Computed values

Calculations on the TiRhAs(10$\bar{1}$0) surface in P$\bar{6}$2m, #189 (11.1 Å film) with r2SCAN yield a γ$_{surf}$ of 2.00 J m⁻².
Calculations on a rhombohedral BiCl6Li2Rb(11-20) slab in R-3, no. 148 (t_film = 13.1 Å) with LDA (remark: doubtful: it includes the strain energy of another functional's geometry) yield a γ$_{surf}$ of 0.22 J m⁻².
With HSE06, we obtain for the RuPt$_8$(110) surface in I4/mmm, #139 (5.9 Å film) (remark: doubtful: it includes the strain energy of another functional's geometry) a γ$_{surf}$ of 1.88 J m⁻².
With MS1, we obtain for the LaBiTe(100) surface in Pnma, #62 (16.0 Å film) (remark: doubtful: it includes the strain energy of another functional's geometry) a γ$_{surf}$ of 0.95 J m⁻².
Calculations on the Sc$_3$BiS$_6$(010) surface in P2$_1$/m, #11 (7.5 Å film) with HSE06 yield a γ$_{surf}$ of 0.60 J m⁻².
Calculations on the TcP$_3$(010) surface in Pnma, #62 (6.1 Å film) with PET-OMat-S (machine-learned potential) yield a γ$_{surf}$ of 1.45 J m⁻².
Calculations on the (311) surface of PtIn2 in Fm-3m (7.7 Å film) with PET-OMat-S (machine-learned potential) yield a γ$_{surf}$ of 0.90 J m⁻².
With PBEsol, we obtain for the Nb$_2$W$_2$Mo$_3$(001) surface in C2/m, #12 (14.1 Å film) a γ$_{surf}$ of 3.63 J m⁻².
With optPBE-vdW, we obtain for the (110) surface of Ti3FeN in Cmcm (8.6 Å film) (remark: doubtful: it includes the strain energy of another functional's geometry) a γ$_{surf}$ of 2.40 J m⁻².
Calculations on the K$_5$AuP$_2$(11$\bar{2}$0) surface in R$\bar{3}$m, #166 (5.6 Å film) with vdW-DF2 (remark: doubtful: it includes the strain energy of another functional's geometry) yield a γ$_{surf}$ of 0.43 J m⁻².
Calculations on the Li$_4$SrAs$_2$(11$\bar{2}$0) surface in R$\bar{3}$m, #166 (4.4 Å film) with LDA yield a γ$_{surf}$ of 0.76 J m⁻².
Calculations on the GdAg$_2$(110) surface in I4/mmm, #139 (13.0 Å film) with HSE06 (remark: doubtful: it includes the strain energy of another functional's geometry) yield a γ$_{surf}$ of 0.89 J m⁻².
With r2SCAN+SOC, we obtain for the LaSc$_2$Ga$_2$(100) surface in I4/mmm, #139 (6.6 Å film) a γ$_{surf}$ of 1.34 J m⁻².
With r2SCAN, we obtain for the La$_2$NBi(100) surface in P4/nmm, #129 (7.2 Å film) a γ$_{surf}$ of 0.95 J m⁻².
Calculations on the TaNi$_2$Al(110) surface in Fm$\bar{3}$m, #225 (8.4 Å film) with LDA (remark: doubtful: it includes the strain energy of another functional's geometry) yield a γ$_{surf}$ of 2.39 J m⁻².
Calculations on the (010) surface of BaSrCrO4 in P21/m (14.4 Å film) with PBEsol yield a γ$_{surf}$ of 0.53 J m⁻².